Simulation summary

LAK with a full core hole on r²SCAN geometries predicts that an O atom (neighbours Zn at 1.93 Å (which has 4 O), Zn at 2.05 Å (4 O), In at 2.18 Å (6 O), In at 2.39 Å (6 O); 2.59 Å from the defect) at an O vacancy (charge 0; the missing O was bonded to 1 In, 1 Ga and 2 Zn; nearest metals Ga at 1.5 Å, Zn at 1.8 Å, In at 2.3 Å, Zn at 2.6 Å and Ga at 3.4 Å) in amorphous InGaZnO4 (cooled at 270 K/ps) (remark: such values missed their lab check; a learned potential made the glass; the structure isn't a minimum in HSE06; includes a lasting rearrangement of the glass) has an O K-edge absorption onset shift relative to the same atom without the defect of -0.28 eV and a defect-induced shift of the same atom's O K-edge absorption centroid of -0.27 eV.
r²SCAN with half a core hole gives an O atom (neighbours Zn at 1.97 Å (which has 3 O), Zn at 2.00 Å (4 O), Zn at 2.09 Å (4 O), In at 2.10 Å (5 O); 2.43 Å from the defect) at an O vacancy (charge 0; the missing O was bonded to 2 In and 2 Zn; nearest metals Zn at 1.7 Å, In at 2.0 Å, Zn at 2.3 Å, In at 2.5 Å and In at 3.2 Å) in a-InGaZnO (In:Ga:Zn = 3:1:2) (remark: such values missed their lab check; a learned potential made the glass; it may ionize in a larger cell) an O K-edge absorption onset shift relative to the same atom without the defect of 0.10 eV and a defect-induced shift of the same atom's O K-edge absorption centroid of -0.27 eV.
r²SCAN with half a core hole gives an O atom (neighbours Zn at 2.12 Å (which has 4 O), In at 2.13 Å (5 O), In at 2.16 Å (5 O), Zn at 2.17 Å (5 O); 2.27 Å from the defect) at an O vacancy (charge +2; the missing O was bonded to 1 In and 3 Zn; nearest metals Zn at 2.0 Å, In at 2.3 Å, Zn at 2.4 Å, Zn at 2.5 Å and In at 3.6 Å) in a-InGaZnO (In:Ga:Zn = 5:1:6) (remark: such values missed their lab check; a learned potential made the glass) an O K-edge absorption onset shift relative to the same atom without the defect of -0.38 eV and a defect-induced shift of the same atom's O K-edge absorption centroid of -0.19 eV.
r²SCAN with a full core hole gives an O atom (of a hydroxyl; neighbours Zn at 2.03 Å (which has 4 O), Zn at 2.04 Å (4 O), Zn at 2.09 Å (4 O); H at 1.003 Å; 1.0 Å from the defect) at interstitial H (charge +1; as a hydroxyl; nearest metals Zn at 2.3 Å, Zn at 2.4 Å, Zn at 2.4 Å, Zn at 2.6 Å and Zn at 2.6 Å) in amorphous indium-zinc oxide (1:3 In:Zn) (remark: such values missed their lab check; a learned potential made the glass) an O K-edge absorption onset shift relative to the same atom without the defect of 1.76 eV and a defect-induced shift of the same atom's O K-edge absorption centroid of 1.16 eV.
LAK with a full core hole on r²SCAN geometries gives an O atom (neighbours Zn at 1.98 Å (which has 5 O), In at 2.13 Å (4 O), In at 2.16 Å (6 O), In at 2.22 Å (6 O); 2.96 Å from the defect) at an O vacancy (charge 0; the missing O was bonded to 2 In, 1 Ga and 1 Zn; nearest metals Ga at 1.3 Å, In at 2.0 Å, In at 2.4 Å, Zn at 2.5 Å and In at 3.5 Å) in amorphous In-Ga-Zn oxide (In:Ga:Zn = 4:1:1) (remark: such values missed their lab check; a learned potential made the glass) an O K-edge absorption onset shift relative to the same atom without the defect of -0.63 eV and a defect-induced shift of the same atom's O K-edge absorption centroid of 0.18 eV.
r²SCAN with a full core hole gives an O atom (neighbours Ga at 1.91 Å (which has 4 O), In at 2.18 Å (5 O), In at 2.29 Å (6 O), In at 2.36 Å (6 O); 3.76 Å from the defect) at an O vacancy (charge +2; the missing O was bonded to 2 In and 2 Ga; nearest metals In at 2.2 Å, Ga at 2.4 Å, In at 2.5 Å, Ga at 2.6 Å and Ga at 3.4 Å) in amorphous indium-gallium oxide (3:1 In:Ga) (remark: such values missed their lab check; a learned potential made the glass; includes a lasting rearrangement of the glass) an O K-edge absorption onset shift relative to the same atom without the defect of 0.11 eV and a defect-induced shift of the same atom's O K-edge absorption centroid of -0.23 eV.
r²SCAN with half a core hole predicts that an O atom (of a hydroxyl; neighbours In at 2.19 Å (which has 5 O), In at 2.48 Å (6 O), In at 2.56 Å (6 O); H at 0.969 Å; 0.97 Å from the defect) at interstitial H (charge +1; as a hydroxyl; nearest metals Zn at 2.3 Å, Zn at 2.5 Å, In at 2.6 Å, Zn at 2.9 Å and In at 2.9 Å) in amorphous indium-zinc oxide (1:1 In:Zn) (remark: such values missed their lab check; a learned potential made the glass) has an O K-edge absorption onset shift relative to the same atom without the defect of 2.20 eV and a defect-induced shift of the same atom's O K-edge absorption centroid of 1.65 eV.
r²SCAN with half a core hole gives an O atom (of a hydroxyl; neighbours In at 2.23 Å (which has 6 O), In at 2.28 Å (6 O), In at 2.38 Å (6 O), In at 2.58 Å (6 O); H at 0.970 Å; 0.97 Å from the defect) at interstitial H (charge +1; as a hydroxyl; nearest metals In at 2.5 Å, In at 2.5 Å, In at 2.6 Å, In at 2.7 Å and In at 2.8 Å) in In₂O₃ in the amorphous phase (remark: such values missed their lab check; a learned potential made the glass) an O K-edge absorption onset shift relative to the same atom without the defect of 2.30 eV and a defect-induced shift of the same atom's O K-edge absorption centroid of 1.52 eV.
LAK with a full core hole on r²SCAN geometries predicts that an O atom (neighbours In at 2.08 Å (which has 4 O), In at 2.09 Å (5 O), In at 2.21 Å (6 O); 2.28 Å from the defect) at an O vacancy (charge +2; the missing O was bonded to 4 In; nearest metals In at 2.3 Å, In at 2.3 Å, In at 2.6 Å, In at 2.6 Å and In at 3.3 Å) in a-InGaZnO (In:Ga:Zn = 4:2:3) (remark: such values missed their lab check; a learned potential made the glass) has an O K-edge absorption onset shift relative to the same atom without the defect of 0.04 eV and a defect-induced shift of the same atom's O K-edge absorption centroid of -0.04 eV.
r²SCAN with half a core hole predicts that an O atom (neighbours Zn at 2.00 Å (which has 4 O), Zn at 2.02 Å (4 O), In at 2.18 Å (5 O), In at 2.25 Å (6 O); 2.7 Å from the defect) at an O vacancy (charge 0; the missing O was bonded to 2 Ga and 1 Zn; nearest metals Ga at 1.4 Å, Ga at 1.7 Å, Zn at 2.0 Å, Zn at 3.0 Å and In at 3.2 Å) in amorphous In-Ga-Zn oxide (In:Ga:Zn = 2:1:2) (remark: such values missed their lab check; a learned potential made the glass) has an O K-edge absorption onset shift relative to the same atom without the defect of -0.01 eV and a defect-induced shift of the same atom's O K-edge absorption centroid of -0.14 eV.
LAK with a full core hole on r²SCAN geometries predicts that the O atom (of those within 4 Å) whose 1s level changes most at an O vacancy (charge +2) in amorphous indium-gallium oxide (1:1 In:Ga) (remark: such values missed their lab check; a learned potential made the glass; some sites include a lasting rearrangement of the glass) has an O K-edge XAS onset shift vs. the same atom without the defect (mean of 16 sites) of -0.19 eV, a shift in the O K-edge onset energy relative to the same atom in the defect-free structure, lowest value among 16 sites of -1.14 eV, a shift in the O K-edge onset energy relative to the same atom in the defect-free structure, highest value among 16 sites of 0.38 eV, an O K-edge NEXAFS onset shift scatter (1σ, N = 16 sites) of 0.39 eV, an avg. O K-edge XAS ΔE_onset (4 sites bonded to 2 In + 1 Ga, ref. same atom without defect) of -0.45 eV and an avg. O K-edge XAS ΔE_onset (6 sites bonded to 1 In + 2 Ga, ref. same atom without defect) of -0.19 eV.
LAK with a full core hole on r²SCAN geometries predicts that an O atom (neighbours Ga at 1.87 Å (which has 4 O), Ga at 1.89 Å (4 O), Ga at 1.90 Å (5 O); 2.65 Å from the defect) at an O vacancy (charge 0; the missing O was bonded to 3 Ga; nearest metals Ga at 1.5 Å, Ga at 1.6 Å, Ga at 2.5 Å, Ga at 3.3 Å and Ga at 3.3 Å) in Ga₂O₃ in the amorphous phase (remark: such values missed their lab check; a learned potential made the glass) has an O K-edge absorption onset shift relative to the same atom without the defect of 0.11 eV and a defect-induced shift of the same atom's O K-edge absorption centroid of -0.10 eV.
LAK with a full core hole on r²SCAN geometries gives an O atom (of a hydroxyl; neighbours In at 2.14 Å (which has 4 O), In at 2.25 Å (6 O), In at 2.40 Å (6 O); H at 0.990 Å; 0.99 Å from the defect) at interstitial H (charge +1; as a hydroxyl; nearest metals In at 2.6 Å, In at 2.7 Å, In at 2.8 Å, Ga at 2.8 Å and In at 3.0 Å) in amorphous In-Ga-Zn oxide (In:Ga:Zn = 3:1:1) (remark: such values missed their lab check; a learned potential made the glass) an O K-edge absorption onset shift relative to the same atom without the defect of 2.16 eV and a defect-induced shift of the same atom's O K-edge absorption centroid of 1.01 eV.
r²SCAN with half a core hole gives an O atom (of a hydroxyl; neighbours Ga at 2.01 Å (which has 4 O), Zn at 2.07 Å (4 O), In at 2.27 Å (5 O); H at 1.013 Å; 1.01 Å from the defect) at interstitial H (charge +1; as a hydroxyl; nearest metals Ga at 2.4 Å, In at 2.6 Å, In at 2.6 Å, Zn at 2.7 Å and Zn at 2.9 Å) in a-InGaZnO (In:Ga:Zn = 1:3:6) (remark: such values missed their lab check; a learned potential made the glass) an O K-edge absorption onset shift relative to the same atom without the defect of 2.01 eV and a defect-induced shift of the same atom's O K-edge absorption centroid of 1.32 eV.
LAK with a full core hole on r²SCAN geometries gives an O atom (neighbours Zn at 1.92 Å (which has 4 O), Ga at 1.94 Å (5 O), In at 2.19 Å (5 O), In at 2.35 Å (6 O); 3.21 Å from the defect) at an O vacancy (charge +2; the missing O was bonded to 1 Ga and 2 Zn; nearest metals Zn at 2.4 Å, Ga at 2.5 Å, Zn at 2.7 Å, Zn at 3.0 Å and Zn at 3.4 Å) in a-InGaZnO (In:Ga:Zn = 5:1:3) (remark: such values missed their lab check; a learned potential made the glass; includes a lasting rearrangement of the glass) an O K-edge absorption onset shift relative to the same atom without the defect of -0.58 eV and a defect-induced shift of the same atom's O K-edge absorption centroid of 0.34 eV.
LAK with a full core hole on r²SCAN geometries predicts that an O atom (of a hydroxyl; neighbours Ga at 1.85 Å (which has 4 O), Zn at 2.12 Å (5 O); H at 0.968 Å; 0.97 Å from the defect) at interstitial H (charge +1; as a hydroxyl; nearest metals Ga at 2.4 Å, Zn at 2.5 Å, Zn at 2.8 Å, Zn at 2.9 Å and Zn at 2.9 Å) in a-InGaZnO (In:Ga:Zn = 1:3:2) (remark: such values missed their lab check; a learned potential made the glass) has an O K-edge absorption onset shift relative to the same atom without the defect of 1.96 eV and a defect-induced shift of the same atom's O K-edge absorption centroid of 0.76 eV.